First-principles data

We ran r2SCAN meta-GGA on Ni₄AgIn (Cmmm) and found that its Debye temperature from elastic wave velocities is 332.2 K.
When ZrAuCl₆ (P1̄) (-2% biaxial strain in the (010) plane) is calculated with rVV10, the N(E) within ~0.2 eV of E_F is 0.588 states/eV per atom, the energy relative to the unstrained structure is 4.563 meV per atom and the mean in-plane normal stress in the tension-positive convention is -1.478 GPa.
When TaMoAs₂ (Imm2) (-1% biaxial strain in the (100) plane) is calculated with r2SCAN meta-GGA, the N(E) within ~0.2 eV of E_F is 0.334 states/eV per atom, the average v_F is 4.949 10⁵ m/s, the direction-averaged Drude plasma frequency is 3.727 eV, the (ρλ)_avg over directions is 18.81 10⁻¹⁶ Ω m², the energy relative to the unstrained structure is 3.323 meV per atom and the mean in-plane normal stress in the tension-positive convention is -3.200 GPa.
When BaPdO3 (Pm-3m) is calculated with vdW-DF-C09, the E_f is -1.74 eV atom⁻¹.
When spinel Ni₂GeO₄ (-1% biaxial strain in the (001) plane) is calculated with PET-OMat-S (machine-learned potential) (remark: without LO-TO splitting), the highest phonon wavenumber at q = 0 (without LO–TO splitting) is 717 cm^-1.
When stannite Ag₂ZnSnS₄ is calculated with PET-OMAD-S+D3(BJ) (machine-learned potential), the E_f is -0.42 eV atom⁻¹.
We ran DFT (PBEsol) on Cd₅Sn₃Se₈ (R3̄m) (+3% biaxial strain in the (0001) plane, other dimensions held) and found that its N(E) within ~0.4 eV of E_F is 0.155 states/eV per atom, its energy relative to the unstrained structure is 18.13 meV per atom and its mean in-plane normal stress in the tension-positive convention is 3.825 GPa.
We ran rMS-RPBEl on RuPt₃Ni₂ (P3m1) and found that its E_f is 0.04 eV atom⁻¹.
We ran revPBE0 on Ba3Au2Hg2As4 (P-3m1) and found that its volume per atom is 28.1 Å³ per atom.
When CsLi₂BiBr₆ (R3̄) (+1% biaxial strain in the (10-10) plane) is calculated with r2SCAN+D4, the energy relative to the unstrained structure is 0.583 meV per atom and the mean in-plane normal stress in the tension-positive convention is 0.250 GPa.
When Mg₄SbPN₆ (Cm) is calculated with HSE06 hybrid DFT, the calculated smallest valence-to-conduction band gap at the same k-point is 3.949 eV and the orientationally averaged effective hole mass (harmonic average) is 1.323 m_0.
When TlGaCl₃F₃ (P1) is calculated with DFT (PBEsol) (remark: doubtful), the ε_s is 14.2.
When Cd₂SnSiAs₄ (I4̄) is calculated with DFT (PBEsol) (remark: doubtful: the gap is so narrow that the bands may be crossed or inverted), the calculated band gap E_g is 0.11 eV.
We ran EAM (force field) on TaTiMo₂ (C2/m) and found that its volume per atom is 16.5 Å³ per atom.
When MgZnSn₂As₄ (I4̄) is calculated with HSE06 hybrid DFT, the calculated band gap E_g is 0.94 eV.
We ran GW (G0W0@r2SCAN) on SrAl2S4 (I422) (+1.6% biaxial strain in the (110) plane, other dimensions held) and found that its calculated band gap E_g is 5.57 eV.